Computed values

the Si–N bond-breaking reaction between H2SO4 and Si(NHSiH3)3-NH2 (silicon nitride in the cluster approximation) under aqueous conditions (3 further explicit waters, etchant at 1 mol/L, its parts already together, an alternative to the lowest path found, associative path) was studied in ωB97M-V/SMD//B3LYP-D4 (remark: this method missed its lab check; rough, as a constrained structure stands in for a saddle; ωB97M-V's Si-N barriers are far below those from measured etch rates), where its maximum Gibbs energy rise from the reactants or any minimum to a later transition state at 25 °C equals 50.8 kJ mol⁻¹. CH2 adsorbed on bare NiAl(110) (coverage 1.08 per nm², intact) was studied in r2SCAN+rVV10, where its length of the shortest adsorbate-to-surface C-Al bond equals 2.07 Å, its length of the shortest adsorbate-to-surface C-Ni bond equals 1.98 Å and its largest-magnitude change in C-H bond length on adsorption (signed) equals 0.039 Å. Within r2SCAN+rVV10, hexafluorobutadiene adsorbed on Si(100)-(2×1), with one Cl on each dimer atom (coverage 0.85 per nm², intact) is found to have a shortest adsorbate-surface C(ads)···Cl(surf) contact (non-bonded) of 3.33 Å. wurtzite GaN with Ti on 12.5% of the cation sites and compensating vacancies on 4.17% of the cation sites (stress-free, one quasi-random Ga40Ti6N48 cell, lowest unconstrained path found for polarization reversal in 48 formula units) was studied in r2SCAN+rVV10 (remark: not checked against measurements), where its ferroelectric switching barrier equals 106.2 meV per formula unit. H2 adsorbed on a full inhibitor layer of acetylacetone (enol) (bound by Hacac + OH* → C5H7O2* + H2O; 2.8 per nm²) on Cu2O(100) with 5.6 bridging OH per nm² (a model of copper's native oxide) (1.43 nm² cell) was studied in optB88-vdW//r2SCAN+rVV10 (remark: r2SCAN+rVV10 missed its lab check on layers' densities and losses), where its molecular E_ads, negative for exothermic adsorption equals -0.07 eV. Within HSE06-D3(BJ)//r2SCAN+rVV10, the reaction H(g) + Cl* → HCl(g) (abstraction by a radical) at a surface C atom at a step's edge on 4H-SiC(0001) with single-bilayer steps and hydrogen passivation everywhere but the reaction site (a neighbouring C bears H, 2.62 nm² cell) (remark: not checked against measurements) is found to have an E_ads before reaction (negative = bound) of -0.02 eV, a reaction energy with both reactants and products at infinite separation of -1.24 eV, a reaction energy from separated reactants to adsorbed products, before desorption of -1.44 eV and a desorption energy of the gaseous product of 0.20 eV. Within DD-PBE0, diffusion of the O vacancy along the (01-12) twin boundary in corundum Al2O3 (charge +2) (remark: not checked against measurements; no finite-size charge correction) is found to have a diffusion barrier along [2-1-10] of 1.24 eV, a diffusion barrier along [01-1-1] of 1.12 eV and a lowest-direction migration energy relative to bulk of -0.78 eV. the L12 Al3Sc Σ5 (310)[001] symmetric tilt boundary with Cu replacing Al (0.95 solute atoms per nm²) was studied in PBEsol + Landauer transport (remark: the same calculation in r2SCAN missed its lab check on pure metals' clean boundaries; may not be converged), where its added area-specific resistance vs. the undoped boundary equals 0.030 fΩ m², its areal resistance equals 1.79 fΩ m², its mean electron reflection probability equals 51.0 % and its Landauer conductance per unit area equals 0.2851 ×10¹⁵ S/m². the gas-phase dissociative ionization e⁻ + RuF2 → RuF⁺ + F + 2 e⁻ was studied in PBE0-D3(BJ)//ωB97X-D3(BJ) (remark: not checked against measurements), where its minimum energy thermochemically required for the reaction at 0 K equals 13.36 eV. The reaction O-H* + Ir(acac)3 → O-Ir(acac)2* + Hacac (Ir(acac)3 = tris(acetylacetonato)iridium) at a full inhibitor layer of (dimethylamino)trimethylsilane (bound by SiMe3(NMe2) + H* → SiC3H9* + C2H7N; 0.7 per nm²) on methylated amorphous SiO2 (a model of SiOCH), with 2.8 Si-CH3 and 1.4 OH per nm² (1.45 nm² cell, gas at 10 Pa) was studied in transition-state theory on ωB97M-V//r2SCAN+rVV10 (remark: not checked against measurements; crowded by its periodic images; one patch of a glass that a learned potential made; the product can fall back, so it assumes a further step that takes 1 s; the slab may have a lower form; with estimated vibrations), where its log10 of the site-normalised net rate (s⁻¹) at 150 °C, parallel reactions not considered equals -23.4, its log10 of the site-normalised net rate (s⁻¹) at 250 °C, parallel reactions not considered equals -21.1 and its log10 of the site-normalised net rate (s⁻¹) at 350 °C, parallel reactions not considered equals -17.7. Al on Ga's site in zinc-blende GaP (F-43m) (neutral) was studied in PBEsol, where its shortest Al–P distance around Al (×4) equals 2.36 Å and its spring constant along the Al–P axis for each of the 4 nearest P atoms equals 6.6 eV/Å². CH3O* → HCHO* + H* on Mo(111) was studied in r2SCAN+rVV10//rev-vdW-DF2 (remark: not checked against measurements), where its reaction energy at infinite separation of the adsorbed species equals -0.19 eV. Within B3LYP-D4/C-PCM, the first Si-N hydrolysis intermediate (silicon nitride cluster model Si(NH2)3-NHSiH3, H3PO4-assisted, aqueous) (3 further explicit waters, etchant at 1 mol/L, associative path; at this point: adduct) is found to have a Si-N bond distance (bond to the leaving group) of 1.770 Å, a Si–O bond distance (new bond) of 1.883 Å and an angle θ between the newly formed bond and the bond to the leaving group (LG) of 89 °. oxygen-deficient, yttrium-doped ZrO2 in the tetragonal P42/nmc structure (compensating vacancies on 1.56% of O sites, dopants on 6.25% of cation sites and filling one by one the adjacent cation layers stacked along b of the polar cell) (stress-free, Zr30Y2O63 cell) was studied in PBEsol (remark: the same calculation in r2SCAN+rVV10 missed its lab check), where its E − E_Pca2_1 equals 3.3 meV per formula unit. Within LDA + Kubo-Greenwood on PBEsol geometries, amorphous TiSi2 (melt-quenched, atoms at rest) (remark: the same calculation in r2SCAN missed its lab check on glasses; such Si-rich glasses come out far too low; a learned potential made the glass) is found to have a residual (temperature-independent) part of the resistivity of 175 μΩ·cm. Within optB88-vdW//rev-vdW-DF2, VCl2 (C2/m) (remark: open d shells are described poorly without a U; only collinear orders in a small cell were searched) is found to have a total magnetic moment per formula unit of 0.00 μB and a highest magnetic moment on any atom of 2.51 μB. Within CCSD(T)//PBE0-D3(BJ), the gas-phase reaction Sc(NEtMe)3 → Sc(NEtMe)2 + NEtMe (remark: not checked against measurements) is found to have a bond dissociation enthalpy at 298 K of 380.5 kJ mol⁻¹. the solution-phase reaction H2O2 + GeF3(OSiH3) → GeF3(OOH) + SiH3(OH) (solvent: water) (undissociated molecules at 1 mol/L in pure water, no explicit solvent) was studied in ωB97M-V/SMD//B3LYP-D4 (remark: checked against only a few measurements), where its ΔG_rxn at 25 °C equals 28.3 kJ mol⁻¹ and its reaction electronic energy equals 29.9 kJ mol⁻¹. the 180-degree domain wall lying in the (100) plane of tetragonal PbTiO3 (with a and b clamped to SrTiO3) was studied in HSE06 on r2SCAN+rVV10 geometries (remark: not checked against measurements), where its DW energy equals 201.2 mJ/m². gaseous NiH(acac)⁺ (doublet, cation of: (acetylacetonato)hydridonickel) was studied in ωB97X-D3(BJ), where its nickel–hydrogen distance (centre to ligand) equals 1.409 Å, its nickel–oxygen distance (centre to ligand) equals 1.794 Å, its H–Ni–O valence angle equals 91 ° and its bond angle ∠(O–Ni–O) equals 108 °. Ni(111) under 1.5% of biaxial compression was studied in RPBE, where its surface d-band centre of Ni, referenced to the Fermi energy equals -1.44 eV. Within ωB97M-V with measured sublimation enthalpies, the RuO4/HCOOH process for Ru, RuO4(g) + 8 HCOOH(g) → Ru(s) + 8 CO2(g) + 4 H2(g) + 4 H2O(g) (remark: this method missed its lab check) is found to have a ΔH_298K for the reaction of -10.34 eV. Within r2SCAN ΔSCF on r2SCAN+rVV10 geometries, a Cl atom (bonded to Si, and to Si of the surface) of intact adsorbed SiCl4 on clean (010)-oriented NiSi surface (Pnma convention, b shorter than a and c) (coverage 0.89 per nm²) (remark: its lab check passed, but had no case like this; the thin slab distorts; the surface is metastable, as it has a lower form; at best metastable, as a reacted form is lower) is found to have a binding energy of the Cl 2p3/2 photoemission line (zero at the Fermi level, calibrated using one measured line) of 199.71 eV. An In atom (bonded to 6 O at 2.12 to 2.30 Å) in In-Ga-Zn oxide (amorphous, 1:1:2 metal atomic ratio) (defect-free, quenched sample 6) was studied in LAK on r2SCAN geometries (remark: such values missed their lab check, which had only other elements; a learned potential made the glass), where its quadrupole coupling constant C_Q of ¹¹⁵In equals -128 MHz. Within HSE06 on r2SCAN geometries, an O atom (neighbours Ga at 1.78 Å (which has 3 O), Ga at 1.82 Å (4 O); 2.78 Å from the defect) at an O vacancy holding two H (charge +1; as H2; the missing O was bonded to 2 Ga and 2 Zn; nearest metals Ga at 1.9 Å, Zn at 2.4 Å, Zn at 3.0 Å, Zn at 3.0 Å and Ga at 3.1 Å) in amorphous oxide of Ga and Zn in the atomic ratio 1:1 (remark: a learned potential made the glass; this form is never the stable one in HSE06) is found to have a s-projected atomic spin population (PAW sphere) of 0.006 electrons and a l = 1 projected spin population in the atom's PAW augmentation sphere of 0.046 electrons. Within HSE06 ΔSCF on r2SCAN geometries, the nearest metal to an H on metal at an O vacancy holding two H (charge +2) in amorphous InGaZnO4 with a low mass density of 5.24 g cm⁻³ (remark: not checked against measurements; a learned potential made the glass; without the cell's charged background, about 0.2 eV higher per unit of positive charge; some sites include a lasting rearrangement of the glass) is found to have a mean shift in Ga 2p core-electron binding energy (ΔCEBE) across 6 sites where the atom is gallium, measured from that element's average in the defect-free film of 0.33 eV, a lowest Ga 2p chemical shift from the mean gallium binding energy in the defect-free film (6 sites where the atom is gallium) of 0.16 eV and a highest gallium 2p binding-energy shift among the 6 sites occupied by gallium, with that element's mean in the defect-free film taken as zero of 0.46 eV. The reaction Cl* + H* → HCl(g) (recombinative desorption) at the two atoms of one dimer (Si-Cl and Ge-H) on otherwise clean Si(001)-2×1 (2.36 nm² cell) was studied in rev-vdW-DF2//r2SCAN+rVV10 (remark: r2SCAN+rVV10 missed its lab check on barriers; a lower path may exist; no saddle was found), where its activation energy equals 2.16 eV. Within scalar-relativistic LDA, an isolated pair of neutral Fe and Ru atoms (lowest electronic state found, classical scattering by the repulsive part of the potential, by centre-of-mass energy) (remark: not checked against measurements) is found to have a transport cross section at 100 eV of 3.55 Å², a transport cross section at 300 eV of 2.34 Å², a transport cross section at 1000 eV of 1.36 Å² and a transport cross section at 3000 eV of 0.728 Å². the dissociation step *NH2NH → *NH2 + *NH on the (100) facet of HfN terminated by both Hf and N was studied in harmonic transition-state theory on r2SCAN+rVV10//rev-vdW-DF2 (remark: the same calculation in rev-vdW-DF2 missed its lab check on barriers; the program warned about an electronic state), where its log10 of the forward rate coefficient in s⁻¹ at 200 °C equals 6.6, its log10 of the forward rate coefficient in s⁻¹ at 300 °C equals 7.8, its log10 of the forward rate coefficient in s⁻¹ at 400 °C equals 8.7 and its log10(k_rev/s⁻¹) at 300 °C, per site at unit coverages equals -7.9. Dissolved Sn in WSi2 (I4/mmm) (rich limits set by the pure elements or spontaneous vacancies, ignoring other compounds) was studied in PBEsol on r2SCAN geometries (remark: the same calculation in r2SCAN missed its lab check; may not be converged with the cell's size; this route is in doubt), where its activation energy for Si-vacancy-mediated diffusion at equilibrium under W-rich conditions, referenced to the most stable site equals 2.03 eV and its Q (V_Si mechanism, equilibrium, Si-rich, from the most stable site) equals 2.70 eV. layered hexagonal phase of ZnO with a cadmium cation fraction of 50%, constrained to stay flat (stress-free, one quasi-random Zn24Cd24O48 cell) was studied in r2SCAN+rVV10, where its effective number of nearest neighbors of Zn equals 4.2, its mean interatomic distance from Zn to its bonded neighbors equals 2.040 Å, its effective number of nearest neighbors of Cd equals 4.8, its mean interatomic distance from Cd to its bonded neighbors equals 2.236 Å, its effective number of nearest neighbors of O equals 4.3 and its mean interatomic distance from O to its bonded neighbors equals 2.123 Å. cyclo[C(CH2)CCHCHCH] adsorbed on Sc/Si-terminated ScSi(010) (axes c < a < b) was studied in rev-vdW-DF2 (remark: this method missed its lab check), where its ΔE_form (ref. CH4(g) and H2(g)) equals 5.62 eV.